DFT results

Q: What does LAK give for the point defect Mg<sub>Si</sub> (q = 0) in Mg<sub>4</sub>SiGe (P4/mmm, No. 123) (24-atom cell, from the pure elements) (remark: doubtful: it includes the strain energy of another functional's geometry)?
A: The formation energy is 2.63 eV.

Q: What does PBE0@PBE give for the (10-10) surface plane of wurtzite CdS (P6<sub>3</sub>mc, No. 186) (3.6 Å film)?
A: The computed E<sub>g</sub> is 3.66 eV.
Measurements on bulk CdS (P63mc) find a band gap of 2.5 eV (298 K).

Q: What does PBE give for the (010) surface of PdNiGe (Amm2) (22.2 Å film)?
A: The WF is 4.63 eV.

Q: What does PBEsol give for Cl substituting for O in cubic ReO3 (Pm-3m) (1 in 24) (remark: doubtful)?
A: The density of states within about 0.4 eV of the Fermi energy is 0.286 states/eV per atom.

Task: estimate the revPBE result for Ca<sub>2</sub>MgNi<sub>3</sub>H<sub>9</sub> (P-3m1, No. 164).
Answer: density of states within about 0.4 eV of the Fermi energy 0.155 states/eV per atom and energy relative to the composition-weighted average of CaNiH<sub>3</sub> and MgNiH<sub>3</sub> in their R-3m forms 1.067 meV atom⁻¹

Q: What does PBE give for the (110) surface of SiSn (F-43m) (8.6 Å film, hydrogen-capped)?
A: The E<sub>vac</sub> − E<sub>VBM</sub> is 4.62 eV.

Task: estimate the WC result for the (010) surface plane of TaNbWC<sub>3</sub> (Imm2, No. 44) (6.7 Å film).
Answer: density of states within about 0.2 eV of the Fermi energy 0.502 states/eV per atom

Task: estimate the WC result for IrCo (R-3m, No. 166) (remark: not the ground state).
Answer: computed E<sub>g</sub> 0.00 eV